{"formula": "HfCuKSe3", "sg": "P21/m", "xc": "hybrid DFT (HSE06)", "magnetic moment per atom [μB/atom]": 0.00}
{"formula": "CaSnF6", "sg": "Fm-3m", "xc": "DFT (r2SCAN)", "magnetic moment per atom [μB/atom]": 0.00}
{"formula": "Hf2ScRbSe6", "sg": "P-31m", "xc": "r²SCAN+rVV10", "magnetic moment per atom [μB/atom]": 0.00}
{"formula": "ordered GaSb0.5As0.5", "sg": "Pmc21", "xc": "DFT (r2SCAN)", "magnetic moment per atom [μB/atom]": 0.00}
{"formula": "Tm2TiO5", "sg": "C2/c", "xc": "hybrid DFT (HSE06)", "remark": "4f moments left out", "magnetic moment per atom [μB/atom]": 0.00}
{"formula": "Pt4CsTe2", "sg": "Cmmm", "xc": "DFT (r2SCAN)", "magnetic moment per atom [μB/atom]": 0.00}
{"formula": "Ba3Ru4Ga12", "sg": "P4/mmm", "xc": "DFT (r2SCAN)", "magnetic moment per atom [μB/atom]": 0.00}
{"formula": "TaTi2O3", "sg": "P-62m", "xc": "DFT (r2SCAN)", "remark": "the magnetic order is undecided", "magnetic moment per atom [μB/atom]": 0.00}
{"formula": "Nb8SnO21", "sg": "P2/c", "xc": "DFT (r2SCAN)", "magnetic moment per atom [μB/atom]": 0.00}
{"formula": "Rb4Sr2ZrNbO7N", "sg": "Pc", "xc": "r²SCAN+rVV10", "magnetic moment per atom [μB/atom]": 0.00}
{"formula": "CuGdO3", "sg": "R-3c", "xc": "r²SCAN+U+rVV10", "magnetic moment per atom [μB/atom]": 0.00}
{"formula": "Sc5Hf3Hg3B12Bi", "sg": "P3m1", "xc": "DFT (r2SCAN)", "magnetic moment per atom [μB/atom]": 0.00}